First-principles data

compound	symmetry	system	theory	result
Co₃Sb	Pm3̄m	-	DFT-r2SCAN	DOS near EF (about ±0.2 eV) 0.650 states/eV per atom; Fermi-surface average of vF 1.638 10⁵ m/s; Voigt–Reuss–Hill shear modulus 132.6 GPa; VRH Young's modulus 331.4 GPa; elastic stiffness c11 369.8 GPa; elastic stiffness c12 146.3 GPa
MgNiCe	P6̄2m	-	DFT-PBEsol	DOS near EF (about ±0.2 eV) 1.829 states/eV per atom
TaHf₂B₆	P6/mmm	-	SCAN	DOS near EF (about ±0.2 eV) 0.182 states/eV per atom
SnY₄AsS₂	P2/m	in the Y₄SnSbS₂ lattice	DFT-r2SCAN	DOS near EF (about ±0.2 eV) 0.271 states/eV per atom; Voigt–Reuss–Hill shear modulus 43.26 GPa; VRH Young's modulus 105.1 GPa; ν_VRH 0.214; polycrystalline longitudinal elastic wave velocity vl 4.892 km/s; transverse sound velocity vt of the polycrystalline aggregate 2.950 km/s
IrRh₈	I4/mmm	at 4 GPa	BEEF-vdW	DOS near EF (about ±0.2 eV) 1.261 states/eV per atom
CuNiRh₄	P3m1	-2.4% uniaxial strain parallel to [0001]	DFT (LDA)	DOS near EF (about ±0.2 eV) 1.588 states/eV per atom; DOS spin polarization near EF -0.93 %; largest local spin magnetic moment μ_spin 0.547 μ_B
Nb₂Ta₆Zr	P3̄m1	-	DFT-PBEsol	DOS near EF (about ±0.2 eV) 1.386 states/eV per atom
InTi₃O	Cmcm	-	mBEEF	DOS near EF (about ±0.2 eV) 0.580 states/eV per atom
Pd4Ag3Al	I4/mmm	-	DFT-PBEsol	DOS near EF (about ±0.2 eV) 0.215 states/eV per atom; Voigt–Reuss–Hill shear modulus 46.71 GPa; VRH Young's modulus 127.7 GPa; elastic stiffness c11 216.6 GPa; elastic stiffness c12 108.3 GPa; elastic stiffness c13 152.6 GPa
SbSe	Imm2	(010) in-plane biaxial strain of -4.5%	rev-vdW-DF2	DOS near EF (about ±0.2 eV) 0.122 states/eV per atom; E(ε) − E(0) 52.69 meV per atom; mean in-plane stress σ∥ (positive = tensile) -7.034 GPa
MoTi₂C₂	P6̄m2	-	HSE12	DOS near EF (about ±0.2 eV) 0.267 states/eV per atom
MoSrS₃	Pm3̄m	-	HSE03	DOS near EF (about ±0.2 eV) 0.458 states/eV per atom
inverse Heusler Fe2CoSi	F-43m	+1% biaxial strain in the (001) plane	DFT-PBEsol	DOS near EF (about ±0.2 eV) 0.414 states/eV per atom; Fermi-surface average of vF 4.038 10⁵ m/s; DOS spin polarization near EF 42.45 %; largest local spin magnetic moment μ_spin 2.588 μ_B; E_MAE (easy axis > 0) -0.007 meV per atom; MAE density (easy axis if positive) -0.099 MJ/m³
NiCoFe₃Mn	Amm2	-	DFT (LDA)	DOS near EF (about ±0.2 eV) 1.594 states/eV per atom; DOS spin polarization near EF -5.41 %; largest local spin magnetic moment μ_spin 2.337 μ_B
VB₂	R3̄m	-	DFT-HSE06	DOS near EF (about ±0.2 eV) 0.121 states/eV per atom
MoBaSe₃	Pm3̄m	-	WC	DOS near EF (about ±0.2 eV) 0.697 states/eV per atom